Calculated properties

G0W0@ωB97X-D3(BJ)//ωB97X-D3(BJ) gives gaseous SiHF2I (name: difluoroiodosilane) (remark: not checked against measurements) an ionisation energy of occupied level 10, counted from the highest, degenerate levels grouped of 22.1 eV and an ionisation energy of occupied level 11, counted from the highest, degenerate levels grouped of 38.0 eV. G0W0@ωB97X-D3(BJ)//ωB97X-D3(BJ) predicts that gaseous BCl2(NH2) (name: aminodichloroborane) (remark: not checked against measurements) has an ionisation energy of occupied level 10, counted from the highest, degenerate levels grouped of 25.3 eV, an ionisation energy of occupied level 11, counted from the highest, degenerate levels grouped of 26.0 eV and an ionisation energy of occupied level 12, counted from the highest, degenerate levels grouped of 28.4 eV. G0W0@ωB97X-D3(BJ)//ωB97X-D3(BJ) predicts that gaseous B2Cl4 (name: diboron tetrachloride) (remark: not checked against measurements) has an ionisation energy of occupied level 10, counted from the highest, degenerate levels grouped of 25.8 eV and an ionisation energy of occupied level 11, counted from the highest, degenerate levels grouped of 26.7 eV.